First-principles data

[r2SCAN] gallium(II) sulfide (No. 166), iron substituting for sulfur, substituted fraction x = 1/26 (remark: doubtful: it includes the strain energy of another functional's geometry): substitution energy E_sub = 4.59 eV
[PET-MAD-S 1.6 (machine-learned potential)] Ta2Mo2SSe7 (Pm), I substituting for Se (site 4 of 7), 1 in 14 (remark: doubtful: it includes the strain energy of another functional's geometry): substitution energy E_sub = 0.49 eV
[mBEEF] Pd5ZrAs (No. 123), tantalum substituting for zirconium, substituted fraction x = 1/4 (remark: doubtful: it includes the strain energy of another functional's geometry): substitution energy E_sub = 2.00 eV
[PBEsol] L12 FePt3 (Pm-3m), Ge substituting for Pt, 1 in 24 (remark: not the ground state): substitution energy E_sub = -0.10 eV
[PBEsol] delta-WN (P-6m2), Al substituting for W, 1 in 18: substitution energy E_sub = -1.65 eV
[MACE-MPA-0 (machine-learned potential)] GaLa3 (No. 194), silicon substituting for gallium, substituted fraction x = 1/6: substitution energy E_sub = -0.08 eV
[MACE-MPA-0 (machine-learned potential)] B2 CuPd (No. 221), molybdenum substituting for copper, substituted fraction x = 1/16: substitution energy E_sub = 0.41 eV
[HSE06] GaCuAg (No. 187), zinc substituting for gallium, substituted fraction x = 1/12 (remark: doubtful: it includes the strain energy of another functional's geometry): substitution energy E_sub = -0.29 eV
[r2SCAN] Al8YCa3 (No. 156), titanium substituting for calcium (next to 12 Al and 4 Ca), substituted fraction x = 1/9: substitution energy E_sub = 0.78 eV
[SevenNet-0 (machine-learned potential)] D024 TiPd3 (P63/mmc), Au substituting for Ti (site 2 of 2), 1 in 12: substitution energy E_sub = 1.75 eV
[MACE-MPA-0 (machine-learned potential)] zinc aluminum selenide (No. 141), tellurium substituting for selenium, substituted fraction x = 1/32: substitution energy E_sub = 0.95 eV
[MACE-MPA-0+D3(BJ) (machine-learned potential)] silver metaborate (No. 12), silicon substituting for boron, substituted fraction x = 1/8: substitution energy E_sub = 0.00 eV
[r2SCAN] Heusler AlCo2Ta, indium substituting for tantalum, substituted fraction x = 1/8: substitution energy E_sub = 1.70 eV
[r2SCAN] Au2Pt3 (No. 164), copper substituting for gold, substituted fraction x = 1/14: substitution energy E_sub = -0.51 eV
[r2SCAN] GaMn (No. 166), iron substituting for manganese (site 1 of 3), substituted fraction x = 1/13: substitution energy E_sub = -0.35 eV
[PBEsol] Ta2CN (P-6m2), Si substituting for C, 1 in 8: substitution energy E_sub = 3.37 eV
[r2SCAN] LiNbO3-type MgTiO3 (R3c), Sr substituting for Ti, 1 in 8: substitution energy E_sub = 7.42 eV
[LDA] H2FePO5 (No. 15), manganese substituting for iron, substituted fraction x = 1/4 (remark: not the ground state; doubtful: it includes the strain energy of another functional's geometry): substitution energy E_sub = -1.35 eV
[PBEsol] Ni2ZrHfGe4 (No. 99), platinum substituting for nickel, substituted fraction x = 1/8: substitution energy E_sub = -0.08 eV
[r2SCAN] stannite Cu2ZnSiS4 (I-42m), Sb substituting for S, 1 in 16: substitution energy E_sub = 2.56 eV
[HSE06] Sn2Ru (No. 140), rhodium substituting for ruthenium, substituted fraction x = 1/8: substitution energy E_sub = -1.05 eV
[r2SCAN+D3(BJ)] Pd3Se4 (No. 166), sulfur substituting for selenium (site 1 of 2), substituted fraction x = 1/16: substitution energy E_sub = 0.06 eV
[BEEF-vdW] Cd5ZnS5Te (P3m1), Hg substituting for Cd (site 3 of 5), 1 in 20 (remark: doubtful: it includes the strain energy of another functional's geometry): substitution energy E_sub = 1.30 eV
[AM05] AlGa4As4Sb (No. 160), tin substituting for aluminum, substituted fraction x = 1/4 (remark: doubtful: it includes the strain energy of another functional's geometry): substitution energy E_sub = 1.13 eV
[MACE-MPA-0 (machine-learned potential)] delafossite CuYO2 (No. 166), phosphorus substituting for oxygen, substituted fraction x = 1/26: substitution energy E_sub = 5.99 eV
[HSE06] MoPAs (No. 12), selenium substituting for phosphorus, substituted fraction x = 1/12 (remark: doubtful: it includes the strain energy of another functional's geometry): substitution energy E_sub = 0.98 eV
[PET-OMat-S+D3(BJ) (machine-learned potential)] Ga8Te5S3 (No. 156), antimony substituting for sulfur (site 2 of 3), substituted fraction x = 1/9: substitution energy E_sub = 1.42 eV
[r2SCAN+D3(BJ)-ATM] Na2CsAs (No. 59), cadmium substituting for sodium, substituted fraction x = 1/16: substitution energy E_sub = 0.73 eV
[r2SCAN] Pd5Si (No. 63), lead substituting for silicon, substituted fraction x = 1/6: substitution energy E_sub = 2.15 eV
[vdW-DF2] MnFeAs (F-43m), Mg substituting for Mn, 1 in 8 (remark: doubtful): substitution energy E_sub = -0.31 eV
[MACE-MPA-0 (machine-learned potential)] MgCu2SiTe4 (I-42m), Ga substituting for Si, 1 in 4: substitution energy E_sub = -0.59 eV
[PET-OMAD-S (machine-learned potential)] CaRu2As2 (I4/mmm), Sb substituting for As, 1 in 10: substitution energy E_sub = 0.79 eV